First-principles data

Task: estimate the r2SCAN + spin-orbit coupling result for orthorhombic Ca3SiH2 (Cmcm).
Answer: valence spin splitting 0.00 meV, valence spin splitting coefficient α 0.00 eV Å, conduction spin splitting 0.00 meV and conduction spin splitting coefficient α 0.00 eV Å

Q: What does r2SCAN + spin-orbit coupling give for La2CuGaSe5 (Cmc21)?
A: The valence spin splitting is 0.00 meV, the valence spin splitting coefficient α is 0.11 eV Å, the conduction spin splitting is 0.00 meV and the conduction spin splitting coefficient α is 0.25 eV Å.

Task: estimate the r2SCAN + spin-orbit coupling result for rhombohedral Tl6HgBr8 (R-3).
Answer: valence spin splitting 0.00 meV, valence spin splitting coefficient α 0.00 eV Å, conduction spin splitting 0.00 meV and conduction spin splitting coefficient α 0.00 eV Å

Q: What does r2SCAN + spin-orbit coupling give for monoclinic K3AlO3 (C2/m)?
A: The valence spin splitting is 0.00 meV, the valence spin splitting coefficient α is 0.00 eV Å, the conduction spin splitting is 0.00 meV and the conduction spin splitting coefficient α is 0.00 eV Å.

Task: estimate the r2SCAN + spin-orbit coupling result for hexagonal Mg2Ti3O8 (P63mc).
Answer: valence spin splitting 1 meV and conduction spin splitting 0.00 meV

Q: What does r2SCAN + spin-orbit coupling give for monoclinic BiPaS4 (C2/m)?
A: The valence spin splitting is 0.00 meV, the valence spin splitting coefficient α is 0.00 eV Å, the conduction spin splitting is 0.00 meV and the conduction spin splitting coefficient α is 0.00 eV Å.

Task: estimate the r2SCAN + spin-orbit coupling result for rhombohedral MgZnO2 (R-3m).
Answer: valence spin splitting 0.00 meV, valence spin splitting coefficient α 0.00 eV Å, conduction spin splitting 0.00 meV and conduction spin splitting coefficient α 0.00 eV Å

Q: What does r2SCAN + spin-orbit coupling give for SrCuScTe2S (Cmcm)?
A: The valence spin splitting is 0.00 meV, the valence spin splitting coefficient α is 0.00 eV Å, the conduction spin splitting is 0.00 meV and the conduction spin splitting coefficient α is 0.00 eV Å.

Q: What does r2SCAN + spin-orbit coupling give for β-AgAlO2?
A: The valence spin splitting is 0.00 meV and the conduction spin splitting is 0.00 meV.

Task: estimate the r2SCAN + spin-orbit coupling result for orthorhombic SrLaO2Br (Cmcm).
Answer: valence spin splitting 0.00 meV, valence spin splitting coefficient α 0.00 eV Å, conduction spin splitting 0.00 meV and conduction spin splitting coefficient α 0.00 eV Å

Q: What does r2SCAN + spin-orbit coupling give for monoclinic CsLiBeBr4 (P21/m)?
A: The valence spin splitting is 0.00 meV, the valence spin splitting coefficient α is 0.00 eV Å, the conduction spin splitting is 0.00 meV and the conduction spin splitting coefficient α is 0.00 eV Å.

Task: estimate the r2SCAN + spin-orbit coupling result for NaBaYBr6 (P-31c).
Answer: valence spin splitting 0.00 meV, valence spin splitting coefficient α 0.00 eV Å, conduction spin splitting 0.00 meV and conduction spin splitting coefficient α 0.00 eV Å

Task: estimate the r2SCAN + spin-orbit coupling result for Li3HSe (Pm-3m).
Answer: valence spin splitting 0.00 meV, valence spin splitting coefficient α 0.00 eV Å, conduction spin splitting 0.00 meV and conduction spin splitting coefficient α 0.00 eV Å

Q: What does r2SCAN + spin-orbit coupling give for monoclinic NaAgZrS3 (P21/m)?
A: The valence spin splitting is 0.00 meV, the valence spin splitting coefficient α is 0.00 eV Å, the conduction spin splitting is 0.00 meV and the conduction spin splitting coefficient α is 0.00 eV Å.

Task: estimate the r2SCAN + spin-orbit coupling result for orthorhombic RbLaTeBr2 (Cmcm).
Answer: valence spin splitting 0.00 meV, valence spin splitting coefficient α 0.00 eV Å, conduction spin splitting 0.00 meV and conduction spin splitting coefficient α 0.00 eV Å

Q: What does r2SCAN + spin-orbit coupling give for Li2TlBiBr6 (R-3)?
A: The valence spin splitting is 0.00 meV, the valence spin splitting coefficient α is 0.00 eV Å, the conduction spin splitting is 0.00 meV and the conduction spin splitting coefficient α is 0.00 eV Å.

Q: What does r2SCAN + spin-orbit coupling give for cubic K2TiAt6 (Fm-3m)?
A: The valence spin splitting is 0.00 meV, the valence spin splitting coefficient α is 0.00 eV Å, the conduction spin splitting is 0.00 meV and the conduction spin splitting coefficient α is 0.00 eV Å.

Task: estimate the r2SCAN + spin-orbit coupling result for triclinic C12H14N2O2S2 (P-1).
Answer: valence spin splitting 0.00 meV, valence spin splitting coefficient α 0.00 eV Å, conduction spin splitting 0.00 meV and conduction spin splitting coefficient α 0.00 eV Å

Task: estimate the r2SCAN + spin-orbit coupling result for orthorhombic Mg3Ti2O7 (Cmc21).
Answer: valence spin splitting 0.00 meV and conduction spin splitting 10 meV

Q: What does r2SCAN + spin-orbit coupling give for tetragonal La2AgCuO2Te2 (P-4m2)?
A: The valence spin splitting is 0.00 meV and the conduction spin splitting is 65 meV.

Task: estimate the r2SCAN + spin-orbit coupling result for PbS (Cmcm).
Answer: valence spin splitting 0.00 meV, valence spin splitting coefficient α 0.00 eV Å, conduction spin splitting 0.00 meV and conduction spin splitting coefficient α 0.00 eV Å

Q: What does r2SCAN + spin-orbit coupling give for orthorhombic LaBiF6 (Amm2)?
A: The valence spin splitting is 16 meV, the conduction spin splitting is 48 meV and the conduction spin splitting coefficient α is 0.35 eV Å.

Task: estimate the r2SCAN + spin-orbit coupling result for monoclinic Ag2TeSeS2 (Cc).
Answer: valence spin splitting 16 meV, valence spin splitting coefficient α 0.13 eV Å, conduction spin splitting 41 meV and conduction spin splitting coefficient α 0.27 eV Å

Q: What does r2SCAN + spin-orbit coupling give for SrSiN2 (Pna21)?
A: The valence spin splitting is 3 meV, the conduction spin splitting is 9 meV and the conduction spin splitting coefficient α is 0.10 eV Å.

Task: estimate the r2SCAN + spin-orbit coupling result for orthorhombic Sr2InGaO5 (Cmc21).
Answer: valence spin splitting 0.00 meV and conduction spin splitting 0.00 meV

Task: estimate the r2SCAN + spin-orbit coupling result for triclinic C12H10Br2N2Zn (P-1).
Answer: valence spin splitting 0.00 meV, valence spin splitting coefficient α 0.00 eV Å, conduction spin splitting 0.00 meV and conduction spin splitting coefficient α 0.00 eV Å

Q: What does r2SCAN + spin-orbit coupling give for Cs2PS5 (P-1)?
A: The valence spin splitting is 0.00 meV, the valence spin splitting coefficient α is 0.00 eV Å, the conduction spin splitting is 0.00 meV and the conduction spin splitting coefficient α is 0.00 eV Å.

Task: estimate the r2SCAN + spin-orbit coupling result for monoclinic CsKCN2 (Cm).
Answer: valence spin splitting 0.00 meV and conduction spin splitting 0.00 meV

Q: What does r2SCAN + spin-orbit coupling give for triclinic C10H18AgN3O6 (P-1)?
A: The valence spin splitting is 0.00 meV, the valence spin splitting coefficient α is 0.00 eV Å, the conduction spin splitting is 0.00 meV and the conduction spin splitting coefficient α is 0.00 eV Å.

Q: What does r2SCAN + spin-orbit coupling give for Ag7NbS6 (Pc)?
A: The valence spin splitting is 6 meV, the valence spin splitting coefficient α is 0.12 eV Å and the conduction spin splitting is 0.00 meV.

Task: estimate the r2SCAN + spin-orbit coupling result for monoclinic C10H8N2O2 (Pc).
Answer: valence spin splitting 0.00 meV and conduction spin splitting 0.00 meV

Task: estimate the r2SCAN + spin-orbit coupling result for trigonal SnP3O9 (P312).
Answer: valence spin splitting 0.00 meV and conduction spin splitting 0.00 meV